formula; symmetry; system; method; remark; E_surf [J/m^2]
B1 C2 La1 Y1; I4mm; (1 0 0) slab, 5.6 Å slab; HSE06 hybrid DFT; doubtful: it includes the strain energy of another functional's geometry; 1.66